Computed values

PBE0-D3(BJ)/SMD//B3LYP-D4 with 12 explicit outer waters run on [In(H2O)6]^3+ + C2F3O2^- <=> [In(C2F3O2)(H2O)5]^2+ + H2O (aqueous), ligand, in any protonation state: trifluoroacetate (remark: the same calculation in ωB97M-V/SMD missed its lab check; the method's mean absolute error on like measurements is 2.2 log units) finished: log₁₀ K_bind (25 °C) = 3.1
r2SCAN+rVV10 run on trisilylamine adsorbed on Mo(110), with half a layer of O in threefold hollows (2×1), intact molecule, surface coverage 0.89 nm^-2 (remark: at best metastable, as a reacted form is lower in r2SCAN+rVV10) finished: net charge of the adsorbed species by Bader partitioning = 0.09 e, Δφ upon adsorption = -0.80 eV
one-shot HSE06 on r2SCAN+rVV10 orbitals and geometries run on m-HfO2 (011) slab in vacuum (P21/c, 10 cation layers), bare surfaces (remark: not checked against measurements; the k-mesh can miss a band edge) finished: ionisation energy I (mean of top and bottom faces) = 7.10 eV, mean electron affinity of the two faces = 1.60 eV, calculated band gap Eg (counting any surface states) = 5.50 eV
HSE06 run on alpha-Al2O3, v_{O}-Ge_{Al}, energetically preferred configuration in each charge state (remark: the supercell may bias an open shell's anisotropy; not checked against measurements) finished: defect level E(+1/0) − Ev, hydrostatic strain with ΔV/V₀ = -1.5% = 5.838 eV, defect level E(+1/0) − Ev, hydrostatic strain with ΔV/V₀ = +1.5% = 5.641 eV, Fermi level above EV at which the stable charge state changes between +1 and 0, with -2% biaxial strain in the (001) plane = 5.797 eV, Fermi level above EV at which the stable charge state changes between +1 and 0, with +2% biaxial strain in the (001) plane = 5.365 eV, ε(+1/0) − E_VBM for the lowest-energy orientation under [100] uniaxial stress at -1% strain = 5.766 eV, ε(+1/0) − E_VBM for the lowest-energy orientation under [100] uniaxial stress at +1% strain = 5.700 eV